Calculated properties

[r²SCAN+rVV10] Ca2Ni3O8 (space group C2/m), (110) surface, 10.0 Å film: surface energy γ = 1.42 J/m2
[BEEF-vdW] SbSeCl (space group P63mc), bromine substitutional on selenium, 1 in 18: theoretical largest Eg near the Fermi energy = 0.985 eV, theoretical E_LUMO − E_HOMO = 0.000 eV
[r²SCAN] ScInAl2N4 (space group C2/m), cadmium substitutional on aluminum, 1 in 8 (remark: doubtful): substitutional energy = 5.49 eV
[PBEsol] MoN (space group P31c), Cu substituting for Mo (site 1 of 2), 1 in 16: substitutional energy = 2.52 eV
[PBEsol+DMFT] SrCr2As2 (space group I4/mmm) (remark: not the ground state): largest persistent d-electron local moment in the paramagnet = 2.443 Bohr magnetons, largest instantaneous d-shell magnetic moment = 3.019 Bohr magnetons
[HSE06] Hf5Ga (space group Cmmm), (010) surface plane, 19.6 Å film: WF = 4.01 eV
[HSE06] Nb3B4 (space group C2/m), titanium substitutional on niobium (7-fold site), 1 in 15: substitutional energy = -0.54 eV
[r²SCAN] AlGaSeSTe (space group Cc): ρ_calc = 4.066 g/cm³, mean distance to the closest neighbouring atom = 2.376 Å, unit cell dimension a = 10.24 Å, unit cell dimension b = 10.18 Å, c lattice constant = 7.227 Å, ∠(a, c) of the conventional cell = 133.3 °